Within DD-RSH-CAM, Mn at an interstitial site in t-O2Zr (remark: this charge state isn't settled) is found to have a dNN(Mn–O) at q = 0 of 2.14 angstrom and a dNN(Mn–O) at q = -1 of 2.11 angstrom. Mn substituting for Zn in wurtzite OZn was studied in DD-RSH-CAM, where its dNN(Mn–O) at q = +2 equals 1.76 angstrom, its Δr(Mn) from the lattice site, q = +2 equals 0.07 angstrom, its dNN(Mn–O) at q = +1 equals 1.88 angstrom, its Δr(Mn) from the lattice site, q = +1 equals 0.04 angstrom, its dNN(Mn–O) at q = 0 equals 2.03 angstrom and its Δr(Mn) from the lattice site, q = 0 equals 0.00 angstrom. Mn substituting for Al in α-Al2O3 in R-3c was studied in r2SCAN, where its dNN(Mn–O) at q = -1 equals 1.98 angstrom and its Δr(Mn) from the lattice site, q = -1 equals 0.19 angstrom. Within r2SCAN, Mn at an interstitial site in bixbyite In2O3 in Ia-3 (remark: this charge state isn't settled) is found to have a dNN(Mn–O) at q = +4 of 1.89 angstrom, a dNN(Mn–O) at q = +3 of 1.93 angstrom and a dNN(Mn–O) at q = +2 of 2.11 angstrom. Within DD-RSH-CAM, Mn substituting for Ga in α-Ga2O3 is found to have a dNN(Mn–O) at q = +1 of 1.88 angstrom, a Δr(Mn) from the lattice site, q = +1 of 0.13 angstrom, a dNN(Mn–O) at q = 0 of 1.89 angstrom, a Δr(Mn) from the lattice site, q = 0 of 0.04 angstrom, a dNN(Mn–O) at q = -1 of 2.04 angstrom and a Δr(Mn) from the lattice site, q = -1 of 0.12 angstrom. Within HSE06, Mn on Ti's site in anatase TiO2 in I41/amd is found to have a dNN(Mn–O) at q = 0 of 1.89 angstrom, a Δr(Mn) from the lattice site, q = 0 of 0.00 angstrom, a dNN(Mn–O) at q = -1 of 1.91 angstrom and a Δr(Mn) from the lattice site, q = -1 of 0.00 angstrom. Within DD-RSH-CAM, interstitial Mn in ZnInGaO4 in R3m (remark: this charge state isn't settled) is found to have a dNN(Mn–O) at q = +2 of 2.08 angstrom. Within HSE06, Mn at an interstitial site in rocksalt MgO (remark: the guest may have taken a host atom's site) is found to have a dNN(Mn–O) at q = +4 of 1.81 angstrom. Mn on Hf's site in monoclinic HfO2 in P21/c was studied in DD-RSH-CAM (remark: this charge state isn't settled), where its dNN(Mn–O) at q = -1 equals 1.86 angstrom, its Δr(Mn) from the lattice site, q = -1 equals 0.26 angstrom, its dNN(Mn–O) at q = -2 equals 2.08 angstrom and its Δr(Mn) from the lattice site, q = -2 equals 0.08 angstrom.